With DFT (r2SCAN), we obtain for Al₃ZnMg₂ [R3̄m, rhombohedral] an intraband plasma energy at the r2SCAN level of 8.60 eV, an electrical resistivity of a square nanowire 8 nm wide at 300 K (r2SCAN) of 15.7 uOhm cm, a ρ_ph(77 K) from Ziman's formula with r2SCAN of 1.25 uOhm cm, a Drude relaxation time at 300 K (r2SCAN) of 7.6 fs, a relative temperature coefficient of the electron-phonon resistivity, d(ln ρ)/dT, at 300 K of 0.372 % per K and a resistivity anisotropy ρ_max/ρ_min (r2SCAN) of 1.38.
With DFT (r2SCAN), we obtain for V₂CAs [P6₃/mmc, hexagonal] an intraband plasma energy at the r2SCAN level of 4.10 eV, an electrical resistivity of a square nanowire 8 nm wide at 300 K (r2SCAN) of 32.5 uOhm cm, a ρ_ph(77 K) from Ziman's formula with r2SCAN of 2.05 uOhm cm, a Drude relaxation time at 300 K (r2SCAN) of 10.0 fs, a phonon-limited temperature coefficient of resistivity α (r2SCAN, 300 K) of 0.439 % per K and a resistivity anisotropy ρ_max/ρ_min (r2SCAN) of 1.58.